r²SCAN gives the (100) surface of Bi14Mo5O36 in C2 (ending in O over BiO, from the bulk band edges) an ionization energy of 6.66 eV. HSE06 predicts that the (010) surface of M-YTaO4 in C2/c (ending in 2 O over Y, from the bulk band edges) has an ionization energy of 8.60 eV. r²SCAN predicts that the (110) surface of RuSi2 in Cmce (ending in Si over Si and Si, from the bulk band edges) has an ionization energy of 4.67 eV. r²SCAN predicts that a (10$\bar{1}$)-oriented 2-MnP$_4$ surface (P-terminated, with P and Mn beneath, from the bulk band edges) has an ionization energy of 5.31 eV. r2SCAN+rVV10 gives a (001)-oriented K$_2$PtTe$_2$ surface in Immm (K-terminated, with PtTe$_2$ beneath, from the bulk band edges) an ionization energy of 2.46 eV. r2SCAN+rVV10 predicts that a (001)-oriented In$_3$SbS$_6$ surface in P2$_1$/m (S-terminated, with In, S and In beneath, from the bulk band edges) has an ionization energy of 6.51 eV. HSE06 gives a (11$\bar{1}$)-oriented C$_{17}$H$_9$Cl$_2$NO$_3$Pb surface in P$\bar{1}$ (terminated by H (out of C$_2$HCl), with C, 2 H, 2 C, 2 C, OH, C$_2$Cl (out of C$_2$HCl) and Cl beneath, from the bulk band edges) an ionization energy of 6.29 eV. r²SCAN gives a (001)-oriented DyBi$_2$O$_4$Br surface in P4/mmm (terminated by a half layer of Br, with Bi beneath, from the bulk band edges) (remark: 4f levels left out) an ionization energy of 6.99 eV. r²SCAN gives a (11$\bar{2}$0)-oriented CdCN$_2$ surface in R$\bar{3}$m (CdCN$_2$-terminated, with CdCN$_2$ beneath, from the bulk band edges) an ionization energy of 5.08 eV. r²SCAN gives the (010) surface of Sr4RhTaO8 in Cmmm (ending in 2 O over 2 Sr, from the bulk band edges) an ionization energy of 2.91 eV. HSE06 gives a (101)-oriented chalcopyrite CuAlS$_2$ surface (Cu-terminated, with S and Cu beneath, from the bulk band edges) an ionization energy of 6.14 eV. r2SCAN+U predicts that the (311) surface of Sr2MnZrO6 in Fm-3m (ending in SrO (out of SrO3) over Mn, from the bulk band edges) has an ionization energy of 4.37 eV. HSE06 predicts that a (101)-oriented Zn$_2$OSe surface in I$\bar{4}$2d (terminated by a half layer of Zn, with Se beneath, from the bulk band edges) has an ionization energy of 6.43 eV. HSE06 predicts that a (10$\bar{1}$0)-oriented SrMg$_2$Bi$_2$ surface in P$\bar{3}$m1 (terminated by a half layer of Sr, with MgBi beneath, from the bulk band edges) has an ionization energy of 3.18 eV. r²SCAN predicts that a (011)-oriented Sr$_2$InIrO$_6$ double perovskite surface (terminated by a half layer of In, with O beneath, from the bulk band edges) has an ionization energy of 4.54 eV. HSE06 gives a (10$\bar{1}$2)-oriented BaMg$_5$Bi$_4$ surface in P$\bar{3}$m1 (Mg-terminated, with Mg and Bi beneath, from the bulk band edges) an ionization energy of 3.76 eV.